Simulation summary

formula	symmetry	case	functional	remark	result	measured
YRhPt2	P4/mmm	neutral Y-on-Pt antisite, 32-atom cell	r2SCAN+SOC	-	density of electronic states g(E) within roughly 0.4 eV on either side of the Fermi level 0.706 states/eV per atom	-
Ti2PtCu	P4/mmm	-	v2-sregTM	-	density of electronic states g(E) within roughly 0.4 eV on either side of the Fermi level 1.122 states/eV per atom	-
ordered Ge0.6Si0.4	No. 141	neutral native Ge interstitial, 30-atom cell, Ge-rich	HSE06	doubtful: it includes the strain energy of another functional's geometry	E_form 4.04 eV	-
ordered HgSe0.25Te0.75	No. 115	-	PBEsol	doubtful: the k-points may have missed a band edge, or a crossing of bands	computed energy gap between occupied and unoccupied states 0.034 eV	-
CaMg2CdTe2Se2	No. 139	-	PET-MAD-S 1.6 (machine-learned potential)	-	G_H 31.26 GPa; VRH Young's modulus 78.25 GPa; elastic constant C11 99.16 GPa; elastic constant C12 26.61 GPa; elastic constant C13 30.05 GPa; elastic constant C33 100.7 GPa	-
ordered Mg0.5Zn0.5Se0.75Te0.25	No. 8	neutral Mg vacancy (site 1 of 2), 32-atom cell	AM05	doubtful: the moment doesn't fit the electron count, so bands are partly filled on this k-mesh	total magnetization of the cell 1.333 μB; highest spin magnetic moment among all atomic sites 0.305 μB	-
Ti2AlN	No. 194	(10-10)-oriented surface, 7.7 Å film	r²SCAN	-	computed energy band gap 0.00 eV	bulk Ti2AlN (MAX phase, P63/mmc): band gap = 0 eV (a metal, no gap)
Sc4Ir2Au	No. 166	Zn substituting for Au, 1 in 4	r²SCAN	-	density of electronic states g(E) within roughly 0.4 eV on either side of the Fermi level 0.564 states/eV per atom	-
GaAl4As2Sb3	I-4m2	(100) surface, 4.2 Å film	PET-OMat-S+D3(BJ) (machine-learned potential)	-	surface energy per unit area 0.66 J/m^2	-
AcHgO6I	No. 149	-	BLYP	-	computed largest energy gap near the Fermi level 1.597 eV; computed energy gap between occupied and unoccupied states 1.597 eV	-
Sr2Bi2O2S3	No. 12	-	HSE06	-	formation energy -1.58 eV/atom	-
Zr6RuTe2	No. 157	Se substituting for Te, 1 in 6	SevenNet-l3i5 (machine-learned potential)	-	substitutional energy -0.62 eV	-